We ran HSE06 hybrid DFT on Mg2PdO4 (P1, no. 1) and found that its calculated least direct gap is 2.32 eV and its calculated band gap with spin-orbit coupling is 2.11 eV.
We ran HSE06+D3 on ScAlTe3 (Cmc2_1, no. 36) and found that its calculated least direct gap is 1.24 eV, its calculated band gap with spin-orbit coupling is 0.95 eV, its density is 5.14 g/cm³ and its energy above competing phases is 6 meV/atom.
When ScSiTe3 (R-3, no. 148) is calculated with HSE06+D3, the calculated least direct gap is 1.60 eV, the calculated band gap with spin-orbit coupling is 0.83 eV, the density is 5.36 g/cm³ and the energy above competing phases is -52 meV/atom.
We ran HSE06 hybrid DFT on Sr2VO4I (Pbcm, no. 57) and found that its calculated least direct gap is 4.05 eV and its calculated band gap with spin-orbit coupling is 3.88 eV.